Simulation summary

compound & system & functional & remark & result \\
\hline
amorphous SiO$_{2}$ with 4.1 OH/nm² & band of the rock of CH3 bonded to Si (mixed with the motion of the slab's own bonds; antisymmetric Si-C stretch of CH3 bonded to Si; the 3rd highest in wavenumber of 3 such; one mode per cell) at the reacting site after the step O-H* + O-SiMe2(NMe2)* → (O)2SiMe2* + HNMe2 (earlier: SiMe2(NMe2)2 binds at O-H and loses NMe2 as HNMe2), simulation cell of 1.5 nm² & r2SCAN+rVV10 & such values missed their lab check in r2SCAN+rVV10; one small patch, and a learned potential made the glass; the product may have lower forms; less sure, as it couples to atoms that were held & harmonic frequency ω 691 cm-1; ω$_{harm}$ (D in place of H) 553 cm-1 \\
elemental silicon & interstitial N, charge +1, C2v symmetry, local vibrational mode: the 2nd highest of 2 & HSE06 at r2SCAN's lattice & - & harmonic mode frequency ω (64-site supercell, Brillouin zone sampled at one point) 822 cm-1 \\
β-Si$_{3}$N$_{4}$(0001) surface terminated with 6.0 NH$_{2}$ and 6.0 NH per nm² & band of the symmetric N-H stretch of weakly hydrogen-bonded NH2 bonded to Si (2 modes per cell) at the reacting site before the step N-H* + SiMe2(NMe2)2 → N-SiMe(NMe2)2* + CH4, simulation cell of 1.5 nm² & r2SCAN+rVV10 & such values missed their lab check in r2SCAN+rVV10 & intensity-weighted band center in the harmonic approximation 3498 cm-1; ω$_{harm}$ (D in place of H) 2529 cm-1 \\